InGaZnO4:Se (R3m, 6.25% substitution on the O site, [Se] = 3.1×10²¹ cm⁻³), crystal with Ga and Zn in separate layers, periodic array of neutral dopants, site beside 1 Ga and 3 Zn, at the undoped r2SCAN lattice, site symmetry 3m
functional: r2SCAN meta-GGA
remark: not checked against measurements; another form is close in energy, and other methods may prefer it
c-axis strain ε_c for an unconstrained cell: 2.540 %
in-plane lattice strain (⊥ c) on relaxing the cell: 1.221 %
linear lattice dilation per unit dopant density: 5.42 Å³
calculated energy gap change attributable purely to doping-induced lattice strain: -0.214 eV

4H-SiC (P63mc) with Al on 6.25% of the C sites (3.0×10²¹ cm⁻³), periodic array of neutral dopants, site beside 4 Si (hexagonal), at the undoped r2SCAN lattice, site symmetry 3m
functional: r2SCAN meta-GGA
remark: not checked against measurements; another form is close in energy, and other methods may prefer it
c-axis strain ε_c for an unconstrained cell: 2.746 %
in-plane lattice strain (⊥ c) on relaxing the cell: 1.438 %
linear lattice dilation per unit dopant density: 6.20 Å³
calculated energy gap change attributable purely to doping-induced lattice strain: -0.063 eV

P63mc 4H-SiC with 2.78% Ge occupancy of the C sublattice (1.3×10²¹ cm⁻³), periodic array of neutral dopants, site beside 4 Si (quasi-cubic), at the undoped r2SCAN lattice, site symmetry 3m
functional: r2SCAN meta-GGA
remark: not checked against measurements; another form is close in energy, and other methods may prefer it
c-axis strain ε_c for an unconstrained cell: 0.783 %
in-plane lattice strain (⊥ c) on relaxing the cell: 0.747 %
linear lattice dilation per unit dopant density: 5.65 Å³
calculated energy gap change attributable purely to doping-induced lattice strain: 0.000 eV

4H-SiC (P63mc) with As on 2.08% of the C sites (1.0×10²¹ cm⁻³), periodic array of neutral dopants, site beside 4 Si (hexagonal), at the undoped r2SCAN lattice, site symmetry 3m
functional: r2SCAN meta-GGA
remark: not checked against measurements; another form is close in energy, and other methods may prefer it
c-axis strain ε_c for an unconstrained cell: 0.538 %
in-plane lattice strain (⊥ c) on relaxing the cell: 0.513 %
linear lattice dilation per unit dopant density: 5.17 Å³
calculated energy gap change attributable purely to doping-induced lattice strain: 0.000 eV